Formula  Symmetry  Case  Theory  Remark  Result
Ga4Al3PAs6  R3m  Ge substituting for Ga (site 1 of 4), 8.33% Ge  GGA-PBEsol  doubtful  total magnetization of the cell 0.250 μ_B; maximum local spin moment 0.037 μ_B
HfCoNiSi2 (0 1 0)  C2/m, No. 12  7.4 Å thick layer  r2SCAN+rVV10  -  calculated E_g 0.0 eV